Computed values

Crystal  System  Functional  Remark  Result
free-standing HfO2 slab (parent phase: non-polar orthorhombic Pbcn, orientation: (100), cation layers: 5)  indexed on a 4.9 × 5.7 × 5.2 Å cell, bare  LDA on r²SCAN+rVV10 geometries  not checked against measurements; it may have no barrier to the lower form; only metastable  surface energy (mean of both faces) 2.13 J/m2; energy relative to the bulk monoclinic (P21/c) phase 973.1 meV per cation; magnitude of the difference between its faces' vacuum levels 0.00 eV
unsupported (001) nanosheet comprising 6 cationic layers of antipolar Pbca-Hf0.5Zr0.5O2  indexed on a 10.0 × 5.2 × 5.1 Å cell, Hf and Zr in alternate planes, with 2 × (O replaced by NH) on each face per 53 Å² cell  r²SCAN+rVV10  not checked against measurements  surface energy (mean of both faces, relative to the crystal and free NH3 and H2O at 0 K) 2.82 J/m2; energy relative to the bulk monoclinic (P21/c) phase and free NH3 and H2O at 0 K 791.3 meV per cation; energy of the crystal that it was cut from relative to the bulk monoclinic (P21/c) phase 22.0 meV per cation